Simulation summary

Compound, Symmetry, System, Theory, Remark, Result
tetragonal Sr2TaSnO6, P4/mmm, -, MACE-MPA-0 (machine-learned potential), without LO-TO splitting, highest-frequency Γ mode without LO–TO splitting 581 cm^-1
HgSbSeS2, -, "sheet, in-plane strain: +3.2%, biaxial", PBE+D3(BJ), -, ΔE vs. the undeformed cell 7.800 meV per atom; mean in-plane stress (σxx + σyy)/2 (negative in compression) 0.988 N/m
tetragonal tantalum arsenide, I41md, "(001) biaxial strain, ε = +1.6%", GGA-PBE, -, mean atomic volume 17.9 Å^3/atom
Ba3TaPb2O9, P4/mmm, -, SevenNet-l3i5 (machine-learned potential), -, minimum optical phonon frequency ω_min at the Γ point (imaginary modes negative) -224.4 cm^-1
PtPdF8, C2, -, GGA-PBEsol, doubtful: it includes the strain energy of another functional's geometry, E_f -1.20 eV atom⁻¹
tetragonal Fe2IrNi, P4/mmm, -, GGA-PBEsol, -, total magnetic moment per atom 1.87 μB per atom
Zr2S3Te, P3m1, -, PBE+D3(BJ), -, electronic DOS in a window of about ±0.2 eV centered on the Fermi energy 0.499 states/eV per atom
tetragonal BaSbPO2, P4/mmm, -, MACE-MPA-0 (machine-learned potential), -, arithmetic mean of the Voigt and Reuss shear moduli 35.24 GPa; Hill Young's modulus EH 90.31 GPa; elastic tensor component C11 149.9 GPa; elastic tensor component C12 67.93 GPa; elastic tensor component C13 24.28 GPa; elastic tensor component C33 108.6 GPa
tetragonal HZO, P-4m2, -, LDA, -, calculated band gap 4.15 eV
InAlO3, R3c, -, GGA-PBE, -, CBM effective mass 0.27 mₑ
Sb2SSeI2, P21/m, -, r²SCAN, -, CBM effective mass 0.37 mₑ
trigonal ZrHfMo4N6, P-3m1, -, PW91, -, electronic DOS in a window of about ±0.4 eV centered on the Fermi energy 0.366 states/eV per atom
tetragonal AuTa, P4/mmm, with the lattice vectors of AuCu, EAM (force field), -, elastic tensor component C11 460.6 GPa; elastic tensor component C12 252.6 GPa; elastic tensor component C13 432.3 GPa; elastic tensor component C33 485.9 GPa; elastic tensor component C44 166.4 GPa
rhombohedral Ga5AlN6, R3, under uniaxial strain of +1% in the [0001] direction, r²SCAN, -, mean atomic volume 11.3 Å^3/atom
TiWO5, I4mm, -, r²SCAN, doubtful, CBM effective mass 0.42 mₑ
CuSe, Cmcm, -0.8% biaxial strain in the (001) plane, GGA-PBE, -, electronic DOS in a window of about ±0.4 eV centered on the Fermi energy 0.340 states/eV per atom